AgBaGeLiSe4 (space group I-4) (under uniaxial strain of +2% in the [001] direction) was studied in WC, where its total energy per atom referenced to zero strain equals 0.936 meV atom⁻¹ and its uniaxial stress (+ tensile, − compressive) equals 0.553 GPa. Pb3HgSe4 (space group R3m) (on the lattice of Cd3HgSe4) was studied in PBEsol, where its calculated band gap Eg equals 0.0 eV. Within PBE, ordered Hf0.4Ti0.6N (space group R-3m) ((0001) biaxial strain, ε∥ = +2%, ε⊥ = 0) is found to have a mean nearest-neighbour (NN) spacing of 2.207 angstrom, a minimum first-shell distance around Ti of 2.180 angstrom and a longest Ti–X distance (X = first-shell neighbor) of 2.210 angstrom. Within PBE+D3(BJ), HfPt2S6 (space group C2/m) is found to have a lowest zone-center optical phonon frequency (negative if imaginary) of -31.33 cm⁻¹.